Calculated properties

Task: estimate the rev-vdW-DF2//r²SCAN+rVV10 result for Mo(CO)6 adsorbed on amorphous TiO2 with 4.1 OH per nm² (1.46 nm² cell) (remark: not checked against measurements; one patch of a glass that a learned potential made).
Answer: molecular adsorption energy (negative if bound) -0.53 eV

Q: What does DFT-PBEsol give for In-substituted AlN in the layered hexagonal phase, kept flat, with In at 8.33% cation-site occupancy (clamped to the wurtzite phase's (0001) plane at +3% biaxial strain, one quasi-random Al44In4N48 cell) (remark: not checked against measurements)?
A: The ΔE vs. wurtzite film is 229.7 meV per formula unit.

Task: estimate the DFT-r2SCAN result for O_i in a-InGaZnO4 (quench rate 270 K/ps) (at a site where it rests at charge 0 as a peroxide ion, with O bonded to In at 2.18 Å, In at 2.21 Å, and O bonded to In at 2.11 Å, Fermi level at the conduction band minimum, against ½O2) (remark: a learned potential made the glass; not checked against measurements, and a related check on crystals missed; a single hole may be bound too weakly; one site in one model).
Answer: ΔE_f (charge -1) 0.33 eV

Task: estimate the r²SCAN+rVV10 result for H2S/GaAs(110)-(OH,H) with one OH on every top Ga and one H on every top As (coverage 0.74 per nm², intact) (remark: the surface is metastable, as it has a lower form; at best metastable, as a reacted form is lower in r2SCAN+rVV10).
Answer: net atoms-in-molecules (Bader) charge on the adsorbate 0.01 e and adsorption-induced vacuum level shift 0.08 eV

Q: What does transition-state theory on r²SCAN+rVV10 give for the reaction O-H* + Ru(C6H6)(chd) → O-Ru(C6H6)(chd·H)* (Ru(C6H6)(chd) = (benzene)(1,3-cyclohexadiene)ruthenium) on amorphous Ta2O5 with 4.7 OH/nm² (1.27 nm² cell, gas at 10 Pa) (remark: this method missed its lab check on sticking probabilities; a lower path may exist; one patch of a glass that a learned potential made; the path runs on past a lower product; the product can fall back, so it assumes a further step that takes 1 s; the slab has a lower form)?
A: The log10 of net reaction events per site per second at 150 °C, disregarding competing reactions is -6.7, the log10 of net reaction events per site per second at 250 °C, disregarding competing reactions is -8.2, the log10 of net reaction events per site per second at 350 °C, disregarding competing reactions is -9.3 and the log10 of net reaction events per site per second at 450 °C, disregarding competing reactions is -10.1.

Task: estimate the DD-PBE0 result for interstitial Cl in amorphous In-Ga-Zn oxide (In:Ga:Zn = 1:4:1) (at a site where it rests at charge -1 as a chloride ion, with Cl bonded to Ga at 2.32 Å, In at 2.61 Å, Fermi level at the conduction band minimum, against ½Cl2) (remark: a learned potential made the glass; not checked against measurements; one site in one model; includes a lasting rearrangement of the glass).
Answer: ΔE_f (charge -1) -2.26 eV

Task: estimate the rev-vdW-DF2 result for the bond scission of adsorbed BH2Br that gives BH2* and Br* on molybdenum (110) (remark: the saddle is mainly another motion than the bond's breaking).
Answer: r(B···Br) of the scissile bond in the transition structure 2.12 Å, transition-state imaginary-mode wavenumber with immobile slab atoms, sign dropped 8 cm⁻¹, net QTAIM charge on the adsorbate in the transition state -0.77 e and ΔZPE‡ (forward) -0.01 eV

Task: estimate the RPBE//rev-vdW-DF2 result for the decomposition of surface-bound COOH to surface-bound CO and OH on silicon-terminated TaSi2(10-12) (remark: not checked against measurements).
Answer: Δ_rE for separately adsorbed species -1.00 eV

Task: estimate the binary-encounter-Bethe (BEB) theory on Hartree-Fock orbitals with an ωB97M-V threshold result for gaseous Te(OMe) (name: methoxotellurium) (remark: not checked against measurements).
Answer: peak electron-impact TICS 9.15 Å² and energy of the electron-impact ionisation cross-section maximum 67 eV

Q: What does PBEsol ΔSCF on r²SCAN+rVV10 geometries give for an O atom (in C3H9O3Si; bonded to H and O; accepting an H bond from O, donating an H bond to O) of the adsorbed product of the step O-SiMe3* + O3 → O-SiMe2(CH2-OOOH)* (earlier: SiMe3(NMe2) binds at O-H and loses NMe2 as HNMe2) on low-cristobalite SiO2 (101) facet terminated by single silanols at 4.9/nm² (coverage 0.61 per nm²) (remark: its lab check passed, but had no case like this; the product may have lower forms; less sure, as electrons probably drifted into a level that the hole pulls down)?
A: The BE(O 1s) relative to E_vac of the surface prior to adsorption (single-line experimental calibration) is 539.68 eV and the ΔBE(O 1s) vs. the substrate peak is 1.74 eV.

Q: What does ωB97M-V//r²SCAN+rVV10 give for benzene adsorbed on diamond(100)-(2×1), with one H on each dimer atom (coverage 0.99 per nm², intact) (remark: not checked against measurements)?
A: The ΔE_ads (negative means binding) is -0.49 eV.

Task: estimate the rev-vdW-DF2//r²SCAN+rVV10 result for the reaction Mo(CO)6 → Mo(CO)5* + CO at a full inhibitor layer of acetylacetone (enol) (bound by Hacac + OH* → C5H7O2* + H2O; 3.6 per nm²) on amorphous Al2O3 with 7.2 OH per nm² (1.11 nm² cell) (remark: not checked against measurements; a surface atom is drawn up, over an unknown barrier; an unconfirmed saddle; one patch of a glass that a learned potential made; the slab has a lower form).
Answer: apparent activation energy relative to the separated reactants 1.59 eV and surface reaction barrier starting from the adsorbed state 1.96 eV

Task: estimate the r²SCAN+rVV10 result for polar orthorhombic HfO2 (space group 29) with a cation-site Ce fraction of 37.5% (stress-free, one quasi-random Hf20Ce12O64 cell, uniform polarization reversal with oxygen crossing the cation planes, through Pbcm) (remark: the polar phase is strongly distorted).
Answer: mean anion shift relative to the cation sublattice 0.947 Å and Z* of an anion averaged over its travel -2.02 e

Q: What does DFT-r2SCAN give for an O atom (bonded to 3 Ga; 3.81 Å from the defect) at interstitial H (charge +1; as a hydroxyl; nearest metals Ga at 2.4 Å, Ga at 2.5 Å, Ga at 2.7 Å, Ga at 3.1 Å and Ga at 3.3 Å) in amorphous Ga2O3 (remark: such values missed their lab check; a learned potential made the glass; includes a lasting rearrangement of the glass)?
A: The C_Q(¹⁷O) is 4.99 MHz and the η_Q is 0.64.

Task: estimate the DFT-HSE06 result for a Si atom (bonded to 3 Si at 2.30 to 2.34 Å; 0.0 Å from the defect's centre; 0.9 Å into the Si from the interface) at a Si dangling bond (backed by three Si, a centre of the Pb family) (charge 0; spin moment 1 μB; 0.9 Å into the Si from the interface) in a stack of SiO2/Si(001) (model 3) (remark: one small model of the interface).
Answer: IAO atomic charge of silicon in the electronic ground state -0.08 e

Task: estimate the transition-state theory on rev-vdW-DF2//r²SCAN+rVV10 result for the etch step *TiBr + *Br → TiBr2(g) (the Ti is an adatom, and takes Br from the terrace) on Ti(0001) with 3.4 Br per nm² on its terrace (1.19 nm² cell) (remark: not checked against measurements; a higher saddle may lie on the way; its electronic state is in doubt; r2SCAN+rVV10's magnetism here may be an artefact; the products lie above the transition state).
Answer: base-10 logarithm of the rate constant over the barrier, in s⁻¹, at 25 °C 11.4, base-10 logarithm of the rate constant over the barrier, in s⁻¹, at 250 °C 11.9 and base-10 logarithm of the rate constant over the barrier, in s⁻¹, at 600 °C 12.2